crystal, case, functional, remark, "log10 of the net rate per site in s⁻¹, ignoring competing reactions (150 °C)", "log10 of the net rate per site in s⁻¹, ignoring competing reactions (250 °C)", "log10 of the net rate per site in s⁻¹, ignoring competing reactions (350 °C)", "log10 of the net rate per site in s⁻¹, ignoring competing reactions (450 °C)"
bare molybdenum(110), "reaction Mo(C6H6)2 → C12H11Mo* + H* (by C-H scission), surface cell area 1.12 nm², p = 10 Pa", transition-state theory on optB88-vdW//r²SCAN+rVV10, r2SCAN+rVV10 missed its lab check on sticking probabilities; a structure isn't fully relaxed; assumes that the H is carried off; crowded by its periodic images; the adsorbed molecule has a nearly broken bond, 1.0, 3.3, 4.1, 4.1